Calculated properties

When CdIn2Se4 (P-42m) is measured, the smallest direct gap is 1.73 eV (α, absorption edge).
Task: estimate the hybrid DFT (HSE06) result for pseudocubic CdIn2Se4.
Answer: calculated E_g^dir 1.82 eV

Q: What does hybrid DFT (HSE06) give for LiSrSb (Pnma)?
A: The calculated bandgap energy is 1.2 eV.

Q: What does DFT (r2SCAN) give for Li4FeAs2 (Pma2, #28)?
A: The enthalpy of formation is -0.6 eV atom⁻¹.

Q: What does r²SCAN, from the Fermi surface give for ZrNbCAs (P-3m1, #164)?
A: The average plasma frequency ω_p is 3.12 eV.

Task: estimate the r²SCAN+rVV10 result for Al2TaO4(PO4) (I-4, #82).
Answer: enthalpy of formation -2.9 eV atom⁻¹

Q: What does r²SCAN+rVV10 give for Na3(BF4)F2 (P21/m, #11)?
A: The volume per atom is 12 Å³/atom.

Q: What does DFT (r2SCAN) give for Ti3O4(OH)4 (C2, #5)?
A: The enthalpy of formation is -2.4 eV atom⁻¹.

Q: What does DFT (r2SCAN) give for InSCl (Pmmn)?
A: The volumetric mass density is 4.02 g/cm³, the signed distance to the hull of all other phases (positive above) is 20 meV/atom and the atomisation energy per atom is 3.25 eV atom⁻¹.

Task: estimate the DD-RSH-CAM with spin-orbit coupling result for Ba2Sr2Ti3GeO12 (Pn-3m, #224).
Answer: calculated bandgap energy 4.7 eV

Q: What does DFT (PBEsol) give for Ba2LaVO6 (Cmc21, #36)?
A: The calculated bandgap energy is 2.9 eV.

Q: What does hybrid DFT (HSE06) give for ThSeS (Pnma, #62)?
A: The calculated E_g^dir is 1.16 eV, the volumetric mass density is 8.05 g/cm³ and the signed distance to the hull of all other phases (positive above) is -57 meV/atom.

Q: What does an optimally tuned hybrid (PBE-based, with a spin-orbit correction) give for Rb5LaO4 (Pmmn)?
A: The calculated E_g^dir − E_g (optimally tuned hybrid) is 0.00 eV.